r2SCAN gives sodium nickel hydride (NaNi4H8) [I-4m2] (remark: the crystal is unstable) an energy cost of H2 loss of -3.12 eV per molecule. r2SCAN predicts that Cs3Mg2H7 [P21/m] (remark: the crystal is unstable) has an energy cost of H2 loss of 0.91 eV per molecule. r2SCAN gives Ca2RuH4 [Cmcm] (remark: the crystal is unstable) an energy cost of H2 loss of 1.97 eV per molecule. r2SCAN predicts that high-pressure Ama2 lithium tetrahydridoborate (remark: the crystal is unstable) has an energy cost of H2 loss of 0.53 eV per molecule. r2SCAN gives sodium palladium hydride (Na2PdH4) [I4/mmm] an energy cost of H2 loss of 0.61 eV per molecule and a relative mass loss Δm/m_0 for the first H2 release step of 1.29 %. r2SCAN gives barium magnesium rhodium hydride (BaMg2RhH8) [P42/mmc] (remark: the crystal is unstable) an energy cost of H2 loss of 0.20 eV per molecule. r2SCAN predicts that Ca4Mg3H14 [P-62m] has an energy cost of H2 loss of 0.79 eV per molecule and a relative mass loss Δm/m_0 for the first H2 release step of 2.45 %. r2SCAN gives rubidium zinc hydride (Rb2ZnH4) [Pnma] an energy cost of H2 loss of 1.09 eV per molecule and a relative mass loss Δm/m_0 for the first H2 release step of 1.68 %. r2SCAN gives NaFeAlH6 [P312] an energy cost of H2 loss of 0.28 eV per molecule and a relative mass loss Δm/m_0 for the first H2 release step of 3.60 %. r2SCAN gives sodium magnesium rhodium hydride (NaMgRhH6) [F-43m] an energy cost of H2 loss of 0.53 eV per molecule and a relative mass loss Δm/m_0 for the first H2 release step of 1.29 %. r2SCAN gives sodium lanthanum ruthenium hydride (NaLaRuH6) [F-43m] an energy cost of H2 loss of 1.60 eV per molecule and a relative mass loss Δm/m_0 for the first H2 release step of 1.50 %. r2SCAN+rVV10 predicts that lithium magnesium hydride (Li2MgH4) [P4122] (remark: the crystal is unstable) has an energy cost of H2 loss of 0.74 eV per molecule. r2SCAN predicts that lithium tetrahydrogallate [Cmcm] (remark: the crystal is unstable) has an energy cost of H2 loss of -0.05 eV per molecule. r2SCAN+rVV10 gives sodium magnesium hydride (Na2MgH4) [I4/mmm] (remark: the crystal is unstable) an energy cost of H2 loss of 0.85 eV per molecule. r2SCAN predicts that strontium magnesium hydride (Sr2Mg3H10) [C2/m] has an energy cost of H2 loss of 0.78 eV per molecule and a relative mass loss Δm/m_0 for the first H2 release step of 0.78 %.